Formula & Symmetry & Case & Functional & Theoretical energy gap [eV] \\
\hline
BSeF & Amm2, no. 38 & at the lattice parameters of BSF & r2SCAN+D3(BJ) & 2.19 \\